{"compound": "triclinic NiZnF4", "space_group": "P-1", "method": "r2SCAN+U", "net moment [μB/atom]": 0.00}
{"compound": "tetragonal RuOF", "space_group": "P4_12_12", "method": "DFT-r2SCAN", "net moment [μB/atom]": 0.00}
{"compound": "PdTaF6", "space_group": "C2/m", "method": "r2SCAN+rVV10", "net moment [μB/atom]": 0.00}
{"compound": "trigonal Ga3Mn2", "space_group": "P-3m1", "method": "DFT-r2SCAN", "net moment [μB/atom]": 1.32}
{"compound": "tetragonal Al2Y5Sb", "space_group": "I4/mcm", "method": "DFT-r2SCAN", "net moment [μB/atom]": 0.23}
{"compound": "triclinic C32H28Cl4CuN6O2", "space_group": "P-1", "method": "r2SCAN+rVV10", "net moment [μB/atom]": 0.01}
{"compound": "CeBiCl6", "space_group": "C2/m", "method": "r2SCAN+rVV10", "net moment [μB/atom]": 0.12}
{"compound": "orthorhombic Cr2FeSeS3", "space_group": "Imm2", "method": "DFT-r2SCAN", "net moment [μB/atom]": 0.29}
{"compound": "orthorhombic InMnLa2S5", "space_group": "Cmc2_1", "method": "DFT-r2SCAN", "net moment [μB/atom]": 0.00}
{"compound": "cubic Ag3Li4KCl12", "space_group": "Im-3", "method": "DFT-r2SCAN", "net moment [μB/atom]": 0.10}
{"compound": "orthorhombic ZnIr2Mg2", "space_group": "Immm", "method": "DFT-r2SCAN", "net moment [μB/atom]": 0.00}
{"compound": "tetragonal Bi2PdFeTi2", "space_group": "I-42d", "method": "DFT-r2SCAN", "net moment [μB/atom]": 0.00}
{"compound": "tetragonal Cu2PbBaF8", "space_group": "I422", "method": "r2SCAN+U", "net moment [μB/atom]": 0.00}
{"compound": "triclinic C2H14CuF8N2O4V2", "space_group": "P-1", "method": "r2SCAN+U+rVV10", "net moment [μB/atom]": 0.03}
{"compound": "monoclinic ZrSc2", "space_group": "C2/c", "method": "DFT-r2SCAN", "net moment [μB/atom]": 0.00}
{"compound": "trigonal Nb2InBa3O9", "space_group": "P-3m1", "method": "DFT-r2SCAN", "net moment [μB/atom]": 0.00}